Calculated properties

Calculations on Ga5P3Te3 (Pc, No. 7) with r2SCAN+rVV10 yield a ΔH_f of -0.42 eV/atom.

With r²SCAN, we obtain for Sr8Y3Cu8InNb4O32 (P1, No. 1) a ΔH_f of -2.52 eV/atom.

With r2SCAN+U, we obtain for CoV3O8 (Iba2) a modulus of rigidity of 48 GPa and an elastic modulus (E) of 126 GPa.

Calculations on the 14H-carborundum (11-20) surface (P3m1, No. 156) with r²SCAN yield an E_vac − E_VBM of 5.56 eV. Measurements on SiC (phase not stated) find an ionisation energy of 6.46 eV (p-type; sum of electron affinity and band gap).

Calculations on Na2MnCr2O6 (C2/m, No. 12) with r2SCAN+U yield a density of 4.18 g/cc and an energy relative to the most stable decomposition products of -1 meV atom⁻¹.

With r²SCAN, we obtain for LuCuGa2 (Cmcm, No. 63) a net magnetization of 0.00 μ_B/atom.

Calculations on YZrF7 (P21, No. 4) with r²SCAN yield a ΔH_f of -4.22 eV/atom.

Calculations on Zr2V2C3 (C2/m) with GGA-PBEsol yield a volume per atom of 12.2 Å³/atom.

Calculations on LaGaTe2 (R-3m, No. 166) with r²SCAN yield a K_0 of 30 GPa.

Calculations on Sc2TiPt3 (Immm) with r2SCAN+rVV10 yield a modulus of rigidity of 56 GPa and an elastic modulus (E) of 149 GPa.

Calculations on HfZr5N5 (C2/m, No. 12) with OFR2 yield a ΔH_f of -1.79 eV/atom.

With r2SCANh, we obtain for Ca3Bi2Ge3O12 (Ia-3d, No. 230) a calculated band gap of 4.06 eV.